crystal; system; method; remark; result
gas-phase ligand-exchange reaction SiBr4 + TiCl4 → SiBr3Cl + TiBrCl3; -; PBE0-D3(BJ)//ωB97X-D3(BJ); not checked against measurements; Δ‡H at 298 K (singlet PES, referenced to separated reactants) 108.3 kJ/mol
gas-phase oxygen transfer Ir(Me-amd)(CO)2 + N2O → IrO(Me-amd)(CO)2 + N2; Me-amd: N,N'-dimethylacetamidinate; ωB97M-V//ωB97X-D3(BJ); "this method missed its lab check on activation energies; spin-contaminated; a far lower saddle may exist"; Δ‡H at 298 K (singlet PES, referenced to separated reactants) 157.2 kJ/mol
homogeneous gas-phase protolytic reaction between Si(OCH3)4 and HI producing SiI(OCH3)3 and CH3OH; -; PBE0-D3(BJ)//ωB97X-D3(BJ); the same calculation in ωB97M-V missed its lab check on activation energies; Δ‡H at 298 K (singlet PES, referenced to separated reactants) 66.8 kJ/mol
homogeneous gas-phase protolytic reaction between SiBr2Cl2 and HCl producing SiBrCl3 and HBr; -; ωB97M-V//ωB97X-D3(BJ); this method missed its lab check on activation energies; Δ‡H at 298 K (singlet PES, referenced to separated reactants) 163.7 kJ/mol
addition MoOCl3(g) + N2H4(g) → Mo(NH2NH)(OH)Cl3(g); -; PBE0-D3(BJ)//ωB97X-D3(BJ); not checked against measurements; activation enthalpy ΔH‡ at 298 K for the doublet pathway from isolated reactants 27.9 kJ/mol
gas-phase protonolysis of (EtCp)Rh(CO)2 by HCOOH, giving Rh(HCOO)(CO)2 and EtCpH; EtCpH: 1-ethylcyclopentadiene; ωB97M-V//ωB97X-D3(BJ); "this method missed its lab check on activation energies; part of the path wasn't followed, so the barrier may be higher"; Δ‡H at 298 K (singlet PES, referenced to separated reactants) 93.7 kJ/mol
gas-phase reaction CrCp2 + HF → CrCpF + CpH; -; CCSD(T)//PBE0-D3(BJ); "not checked against measurements; a ground state's spin is unsure; the program warned about an electronic state; the products need a change of spin; the barrier from the reactants' complex may be much higher"; enthalpy of activation, ΔH‡, at T = 298 K for a single step, with separated reactants as the zero of enthalpy 118.2 kJ/mol
gas-phase abstraction MoHCp(CO)3 + Cl → MoCp(CO)3 + HCl; -; PW6B95-D3(BJ)//ωB97X-D3(BJ); the same calculation in ωB97M-V missed its lab check on activation energies; activation enthalpy ΔH‡ at 298 K for the doublet pathway from isolated reactants -95.0 kJ/mol